Simulation summary

| formula | system | functional | remark | C_Q (e²qQ/h) of ¹¹⁵In [MHz] | η_Q |
|---|---|---|---|---|---|
| a-InGaZnO4 cooled at a rate of 270 × 10¹² K/s | In atom (bonded to 6 O at 2.09 to 2.45 Å), sample 1, generated by quenching, no defect introduced | r²SCAN | such values missed their lab check, which had only other elements; a learned potential made the glass | 187 | 0.68 |